First-principles data

a collision-limit estimate on ωB97M-V//PBE0-D3(BJ) predicts that the gas-phase reaction AlMe3(OMe2) → AlMe3 + Me2O (remark: not checked against measurements) has a log10 of an upper bound on the high-pressure rate constant in s⁻¹ at 200 °C of 9.0, a log10 of an upper bound on the high-pressure rate constant in s⁻¹ at 300 °C of 10.5 and a log10 of an upper bound on the high-pressure rate constant in s⁻¹ at 400 °C of 11.5. r2SCAN gives a Sb_Si-Oᵢ pair in diamond cubic Si in Fd3̄m (charge +1, C1 but nearly Cs symmetry, atom: the defect's O, with 2 Si as neighbours) a largest eigenvalue of the on-site force-constant matrix (all other atoms held fixed) of 64.7 eV/Å², a second-largest eigenvalue of the single-atom Hessian (all other atoms frozen) of 1.36 eV/Å² and a smallest eigenvalue of the on-site force-constant matrix with all other atoms held fixed of 0.88 eV/Å². r2SCAN predicts that an In atom (neighbours O at 2.02, 2.15, 2.18, 2.18, 2.24 and 2.25 Å; nearest metal In at 3.13 Å; 5.2 Å from the defect) at an O vacancy holding one H (charge 0; as H on metal; the missing O was bonded to 3 Ga; nearest metals Ga at 1.8 Å, In at 2.0 Å, Ga at 2.7 Å, Ga at 3.3 Å and Ga at 3.4 Å) in In-Ga-O in the amorphous phase (In:Ga at. ratio 1:1) (remark: a learned potential made the glass; this form is never the stable one in HSE06) has a site-projected s spin magnetisation (PAW sphere) of 0.002 electrons, an on-site p spin magnetisation within the PAW radius of 0.001 electrons and a net spin of d character in the atom's projector augmented-wave sphere of 0.001 electrons. PBEsol + Boltzmann transport predicts that bcc-Mo(211) + 1 C adatom/cell (surface cell area 146 Å²) (remark: the same calculation in r2SCAN missed its lab check) has a 1 - p (0 for a specular surface) of 0.618, a resistivity increase due to surface scattering times film thickness, per surface, for thick films, averaged over the direction of current flow of 6.89 μΩ cm nm, a resistivity size-effect coefficient per surface, Δρ × t, thick-film limit, transport along [11̄1̄] of 5.95 μΩ cm nm, a resistivity size-effect coefficient per surface, Δρ × t, thick-film limit, transport along [011̄] of 7.82 μΩ cm nm, a diffuse electron scattering cross section per defect of 27.9 Å² and a Δ(ρt)/n_d with n_d in nm⁻² (clean surface as reference) of 3.11 μΩ cm nm.